Simulation summary

| compound | space group | system | method | remark | energy of substitution [eV] |
|---|---|---|---|---|---|
| ordered Ga$_{0.75}$Al$_{0.25}$P | No. 121 | Se at the P position (SeP), 1/16 substitution | r2SCAN meta-GGA | - | 0.90 |
| Mg$_{2}$IrInO$_{6}$ | No. 146 | Fe at the Ir position (FeIr), 1/4 substitution | r²SCAN+rVV10 | not the ground state | -1.54 |
| α-NbPd$_{3}$ | - | Zn at the Pd position (ZnPd) (site 2 of 2), 1/27 substitution | SevenNet-l3i5 (machine-learned potential) | - | 0.45 |
| Fe$_{3}$PtPdNi$_{3}$ | No. 99 | Co at the Pd position (CoPd), 1/4 substitution | r2SCAN meta-GGA | - | 0.09 |
| RuAl$_{2}$ | No. 139 | Pt at the Al position (PtAl), 1/18 substitution | SevenNet-0 (machine-learned potential) | - | 0.02 |
| TiWPt$_{2}$Si$_{4}$ | No. 123 | vanadium at the Ti position, 1/4 substitution | PET-OMat-S (machine-learned potential) | - | 0.68 |
| YB | No. 166 | Ga at the B position (GaB), 1/14 substitution | DFT (PBEsol) | - | 0.92 |
| La3Co3Sb | P63/m | Bi substituting for Sb, 1 in 4 | AM05 | doubtful: it includes the strain energy of another functional's geometry | 0.51 |
| molybdenum hemicarbide | No. 162 | Ti at the Mo position (TiMo), 1/18 substitution | TM | doubtful: it includes the strain energy of another functional's geometry | -1.41 |
| ZnTiSiO$_{5}$ | No. 9 | Al at the Si position (AlSi), 1/4 substitution | r²SCAN+D3(BJ) | doubtful: it includes the strain energy of another functional's geometry | 2.51 |
| rhombohedral ordered In₀.₅Ga₀.₅AlO₃ | R3̄, #148 | indium-site cadmium, 1 in 4 | r2SCAN meta-GGA | - | 3.25 |
| Ta$_{2}$GaC MAX phase | - | Ir at the Ta position (IrTa), 1/16 substitution | r2SCAN meta-GGA | doubtful: it includes the strain energy of another functional's geometry | 2.21 |
| CaGe$_{2}$P$_{2}$ | No. 166 | Sb at the Ge position (SbGe), 1/14 substitution | rVV10 | - | 0.87 |
| Zr$_{3}$Mo$_{3}$N$_{4}$ | No. 155 | Hf at the Zr position (HfZr), 1/12 substitution | HSE06 hybrid DFT | - | 0.16 |
| delta-Al$_{3}$Ni$_{2}$ | - | Fe at the Ni position (FeNi), 1/18 substitution | r2SCAN meta-GGA | - | 1.67 |
| ordered Sc$_{0.5}$Al$_{0.5}$N | No. 26 | Fe at the Al position (FeAl), 1/8 substitution | DFT (PBEsol) | - | 3.34 |
| Ru$_{3}$CoAl$_{4}$ | No. 123 | Pt at the Co position (PtCo), 1/4 substitution | optB86b-vdW | doubtful: it includes the strain energy of another functional's geometry | -1.11 |
| chalcopyrite zinc germanium diarsenide | - | Se at the Ge position (SeGe), 1/8 substitution | r2SCAN meta-GGA | - | 2.01 |
| ordered AlP$_{0.5}$As$_{0.5}$ | No. 146 | Ge at the P position (GeP) (site 1 of 2), 1/8 substitution | MACE-MPA-0 (machine-learned potential) | - | 1.26 |
| Hg$_{3}$Se$_{2}$Te | No. 25 | As at the Te position (AsTe), 1/4 substitution | r2SCAN meta-GGA | - | 1.00 |
| magnesium metavanadate | No. 12 | As at the O position (As$_\text{O}$) (2-fold site), 1/36 substitution | DFT-LDA | doubtful: it includes the strain energy of another functional's geometry | 5.92 |
| Na$_{2}$AgP | No. 63 | Ca at the Na position (CaNa), 1/16 substitution | HSE06 hybrid DFT | doubtful: it includes the strain energy of another functional's geometry | -0.36 |
| Zr$_{3}$Ti$_{3}$Ge$_{2}$P | No. 189 | Mo at the Ti position (MoTi), 1/9 substitution | r2SCAN meta-GGA | - | 0.99 |
| Ti$_{5}$Al$_{2}$N$_{3}$ | No. 166 | Zr at the Ti position (ZrTi) (site 2 of 3), 1/20 substitution | DFT (PBEsol) | - | 0.51 |